Calculated properties

Q: What does r2SCAN give for ScHfN in P3m1?
A: The computed band gap is 0.0 eV.

Task: estimate the HSE06 result for BaCaF in P4/nmm.
Answer: computed band gap 0.0 eV

Q: What does GW (G0W0 from r2SCAN) give for MgCd3Te4 in Amm2?
A: The computed band gap is 2.2 eV.

Q: What does HSE06 give for C10H11F4N3O6 in C2?
A: The computed band gap is 5.7 eV.

Task: estimate the r2SCAN+U+rVV10 result for KCuMnBr5 in C2/c.
Answer: computed band gap 0.0 eV

Task: estimate the r2SCAN result for ScCuAuGa in F-43m.
Answer: computed band gap 0.0 eV

Task: estimate the r2SCAN+rVV10 result for BaCdSbCl in P4/nmm.
Answer: computed band gap 0.1 eV

Q: What does HSE06 give for Ra2HgF6 in Immm?
A: The computed band gap is 4.9 eV.

Task: estimate the HSE06 result for GeTeCl in P-1.
Answer: computed band gap 0.6 eV

Task: estimate the HSE06 result for β-Cu5O2(SeO3)2Cl2.
Answer: computed band gap 3.0 eV

Q: What does HSE06 give for Ca2CdBiP in Cmc2_1?
A: The computed band gap is 0.9 eV.

Q: What does HSE06 give for BaIn2Si2 in Cmcm?
A: The computed band gap is 0.0 eV.

Task: estimate the r2SCAN result for Y2PtGeSi in C2/m.
Answer: computed band gap 0.0 eV

Q: What does HSE06 give for La2Ni2O5 in C2/c?
A: The computed band gap is 3.2 eV.

Task: estimate the HSE06 result for In2BiAs in I-42d.
Answer: computed band gap 0.0 eV

Q: What does HSE06 give for GaUI4 in C2/m?
A: The computed band gap is 1.7 eV.

Task: estimate the HSE06 result for CeNiNpO6 in P-31c.
Answer: computed band gap 2.9 eV

Q: What does r2SCAN give for CoBiAs in P21/c?
A: The computed band gap is 0.0 eV.

Task: estimate the r2SCAN result for Pt2SnSi2 in P6_3/mmc.
Answer: computed band gap 0.0 eV

Task: estimate the HSE06 result for CuCoAlO4 in P4_122.
Answer: computed band gap 1.8 eV

Q: What does HSE06 give for C10H12O4 in P21/c?
A: The computed band gap is 7.0 eV.

Q: What does HSE06 give for CsCuCrTe2Se in P2_1/m?
A: The computed band gap is 0.0 eV.

Task: estimate the r2SCAN+rVV10 result for Tl2PbTcCl8 in P-1.
Answer: computed band gap 1.5 eV

Task: estimate the HSE06 result for NaCl·H2O in Pmma.
Answer: computed band gap 6.6 eV